| Crystal | Symmetry | Case | Theory | Result |
|---|---|---|---|---|
| VNiSi | P-62m | no spin | r2SCAN | formation energy from the elements -0.6 eV atom⁻¹ |
| ordered W₀.₅Mo₀.₅O₃ | P2₁/c, monoclinic | - | r²SCAN+U | mean atomic volume 13 Å³/atom |
| LuScPd | I4₁22, tetragonal | - | r2SCAN | modulus of rigidity (G) 34 GPa; Young's modulus E 91 GPa |
| BiSbF₇ | P1, triclinic | - | HSE06 | mean atomic volume 18 Å³/atom |
| Sr3Al2Hf2SiO12 | I41/acd | - | r²SCAN+U ΔSCF, scaled to measurement | estimated E_abs (Ce³⁺, lowest 4f→5d) 2.86 eV |
| TiTa2Si6 | C222 | slab: large | r2SCAN | r2SCAN-calculated adsorption energy E_ads for OH -1.62 eV |
| Pt₅Al | P-62m, hexagonal | - | r2SCAN | mean atomic volume 15 Å³/atom |
| NbWB | Cmcm | (111) surface | r2SCAN | surface energy σ 3.3 J/m² |